Simulation summary

When a C atom (in a molecule with no bond to the surface; bonded to H, 2 C and Mo; one of 12 alike) of intact adsorbed Mo(C6H6)2 on amorphous SiO2 surface with OH at an areal density of 4.1 nm⁻² (0.69 nm⁻² coverage) is calculated with PBEsol ΔSCF on r²SCAN+rVV10 geometries (remark: its lab check passed, but had no case like this; one small patch, and a learned potential made the glass; the surface is metastable, as it has a lower form), the core-level C 1s binding energy (from the vacuum level of the adsorbate-free surface, calibrated to one measured line) is 290.16 eV.